Calculated properties

When the gas-phase reaction SnH3(NMe2) → SnH4 + MeN=CH2 is calculated with r²SCAN-D4//PBE0-D3(BJ) (remark: not checked against measurements), the ΔrH(298 K) is 80.0 kJ mol⁻¹.

When the reaction Si-H + H2O → Si-OH + H2 of one molecule with one Si-H bond in H$_{12}$Si$_{108}$ model of a-Si:H with 10% H (at one 1.5 Å bond picked for a low transition state, with the attacked Si bonded to H at 1.50, Si at 2.32, Si at 2.37 and Si at 2.38 Å, and the leaving H to 1 Si) is calculated with r²SCAN+rVV10 (remark: this method missed its lab check on reaction energies; a learned potential made the glass; some cells of the glass have a lower form), the E$_{products}$ − E$_{reactants}$ (free molecule and empty glass as reactants, byproduct removed to the gas phase) is -0.67 eV.

We ran HSE06 on Al on Pt's site in a stack of amorphous HfO2 between Pt(111) electrodes (in the electrode's outer plane at interface 1, at a site bonded to 1 O + 9 Pt, 9.9×10¹³ per cm²) (remark: one site in one model; run without spin; a hybrid's energy for a metal is a doubtful reference; not checked against measurements) and found that its formation energy at the electrode's Fermi level (against fcc Al and fcc Pt) is -3.17 eV.

When vacant O site in amorphous In–Zn oxide (In:Zn = 1:3) (average over 11 sites, each O site surrounded by 1 In + 3 Zn) is calculated with HSE06 (remark: a learned potential made the glass; probably too shallow; leaves out levels buried in the valence band; some of its traps are shallow in r2SCAN, and may ionise in a larger cell), the filled Kohn-Sham defect level relative to the conduction band minimum, charge 0 is -0.88 eV.

We ran PBEsol on r²SCAN geometries on Sn on the Co site (SnCo) in CoSi$_2$ in Fm$\bar{3}$m, No. 225 (remark: not checked against measurements) and found that its E$_{sol}$(Sn), μ_Sn = E$_{bulk}$(Sn), μ_Co = E$_{bulk}$(Co) is 4.06 eV.

We ran HSE06 on r²SCAN geometries on an H atom (neighbours Ga at 1.61 Å (which has 3 O), Ga at 2.00 Å (5 O); nearest O at 2.53 and 2.54 Å) at an O vacancy holding one H (charge 0; as H on metal; the missing O was bonded to 3 Ga; nearest metals Ga at 1.8 Å, In at 2.0 Å, Ga at 2.7 Å, Ga at 3.3 Å and Ga at 3.4 Å) in amorphous indium-gallium oxide (1:1 In:Ga) (remark: not checked against measurements; a learned potential made the glass; this form is never the stable one in HSE06) and found that its isotropic ¹H HFCC is 31.7 MHz, its ¹H hyperfine interaction along the principal axis of weakest coupling is 28.6 MHz, its ¹H hyperfine coupling tensor principal component (intermediate in magnitude) is 29.3 MHz and its largest-magnitude principal value of the ¹H hyperfine tensor is 37.2 MHz.

When a vacancy–N defect pair (VO–NO) in ordered Hf$_{0.5}$Zr$_{0.5}$O$_2$ in Pc, No. 7 (polar orthorhombic phase, alternating Hf and Zr (001) layers, charge state +3, one O site coordinated by 2 Hf (2.04–2.14 Å) and 1 Zr (2.17 Å), the other by 2 Zr (2.03–2.16 Å) and 1 Hf (2.13 Å)) is calculated with r2SCAN, the Hf Bader charge (one atom, 1.8 Å from the defect center) is 2.58 e, the O Bader charge (one atom, 1.9 Å from the defect center) is -0.95 e, the O Bader charge (one atom, 2.3 Å from the defect center) is -1.33 e, the Zr Bader charge (one atom, 2.4 Å from the defect center) is 2.60 e, the Hf Bader charge (one atom, 2.7 Å from the defect center) is 2.61 e and the O Bader charge (one atom, 3.0 Å from the defect center) is -1.33 e.

When the gas-phase ion-pair formation e⁻ + BH2Et → BH2⁻ + C2H5⁺ + e⁻ is calculated with r²SCAN-D4//ωB97X-D3(BJ) (remark: not checked against measurements; a ground state's spin is unsure), the thermochemical threshold at 0 K is 11.82 eV.

We ran r2SCAN on a Zn atom (bonded to 4 O; to 5 O without the defect; 2.45 Å from the defect) at an O vacancy (charge +2; the missing O was bonded to 3 In and 1 Zn; nearest metals In at 2.2 Å, In at 2.4 Å, Zn at 2.5 Å, In at 2.5 Å and Zn at 3.1 Å) in amorphous InGaZnO$_4$ (remark: not checked against measurements; a learned potential made the glass; without the cell's charged background, about 0.2 eV higher per unit of positive charge; with the core hole its sign may differ) and found that its Zn 1s binding energy shift in the initial-state approximation, relative to the Zn mean in the pristine film is 0.70 eV and its initial-state ΔBE(Zn 1s) vs. the same atom without the defect is 0.68 eV.

When Cl_O in amorphous In-Ga-Zn-O (In:Ga:Zn = 4:2:3) (O site, originally CN = 3 with r(O–In) = 2.10, 2.11, 2.18 Å, E$_C$ − E$_F$ = 0, w.r.t. ½Cl$_2$ and ½O$_2$) is calculated with HSE06 (relaxed in HSE06) (remark: a learned potential made the glass; not checked against measurements; one site in one model; may include the glass's own relaxation; includes a lasting rearrangement of the glass), the formation energy of the defect in the -1 charge state is 3.51 eV.

We ran PBEsol on Sn on the Al site (SnAl) in CuAl$_2$ in I4/mcm, No. 140 (remark: not checked against measurements) and found that its formation energy above that of the most favorable Sn site, at the Cu-rich extreme where the formation energy of a native defect falls to zero is 0.00 eV, its formation energy above that of the most favorable Sn site, at the Al-rich extreme where the formation energy of a native defect falls to zero is 0.00 eV and its defect formation energy relative to the lowest-energy Sn site, with chemical potentials halfway between their extremes is 0.00 eV.

We ran harmonic transition-state theory on optB88-vdW//rev-vdW-DF2 on the reaction MoH2(Cp)* → MoH(Cp)* + H* on Si-terminated Mo3Si(110) (remark: the same calculation in rev-vdW-DF2 missed its lab check on barriers) and found that its log10 of the forward rate constant in s⁻¹ at 200 °C is 11.9, its log10 of the forward rate constant in s⁻¹ at 300 °C is 12.1, its log10 of the forward rate constant in s⁻¹ at 400 °C is 12.2 and its 300 °C reverse rate constant per site at unit coverages, log10(k/s⁻¹) is 12.2.